r2SCAN+rVV10 predicts that Mo(C6H6)2 adsorbed on methylated amorphous SiO2 (a model of SiOCH), with 2.8 Si-CH3 and 1.4 OH per nm² (1.45 nm² cell) (remark: one patch of a glass that a learned potential made; the slab may have a lower form) has a change in surface dipole moment per simulation cell upon adsorption (positive when its positive end faces outward) of 0.28 e Å, a zero-point correction to the adsorption energy, ΔE_ZPE of 0.04 eV and an adsorption entropy from harmonic vibrational frequencies at 250 °C and 1 bar of -166 J/(mol K).
r2SCAN+rVV10 predicts that H2 adsorbed on amorphous Si3N4 with 4.3 NH2 and 4.3 NH per nm², carrying the product of RuO4 → RuO4* (with new covalent bonds) (1.16 nm² cell) (remark: one patch of a glass that a learned potential made; the precursor's own reaction is doubtful; the slab has a lower form) has a change in surface dipole moment per simulation cell upon adsorption (positive when its positive end faces outward) of -0.01 e Å, a zero-point correction to the adsorption energy, ΔE_ZPE of 0.05 eV and an adsorption entropy from harmonic vibrational frequencies at 250 °C and 1 bar of -75 J/(mol K).
r2SCAN+rVV10 predicts that WCl5 adsorbed on amorphous HfO2 with 6.7×10¹⁴ OH/cm² (1.19 nm² cell) (remark: includes a rearrangement of the surface; one patch of a glass that a learned potential made) has a change in surface dipole moment per simulation cell upon adsorption (positive when its positive end faces outward) of -0.53 e Å, a zero-point correction to the adsorption energy, ΔE_ZPE of 0.03 eV and an adsorption entropy from harmonic vibrational frequencies at 250 °C and 1 bar of -196 J/(mol K).
r2SCAN+rVV10 predicts that HfI4 adsorbed on bare Ru(0001) (1.01 nm² cell) has a change in surface dipole moment per simulation cell upon adsorption (positive when its positive end faces outward) of 0.68 e Å, a change in work function upon adsorption of -1.29 eV, a zero-point correction to the adsorption energy, ΔE_ZPE of 0.01 eV and an adsorption entropy from harmonic vibrational frequencies at 250 °C and 1 bar of -188 J/(mol K).
r2SCAN+rVV10 gives (dimethylamino)trimethylsilane adsorbed on TiN(111), with a full layer of F in the places of the next N (0.93 nm² cell) a change in surface dipole moment per simulation cell upon adsorption (positive when its positive end faces outward) of 0.07 e Å, a change in work function upon adsorption of -0.13 eV, a zero-point correction to the adsorption energy, ΔE_ZPE of 0.02 eV and an adsorption entropy from harmonic vibrational frequencies at 250 °C and 1 bar of -165 J/(mol K).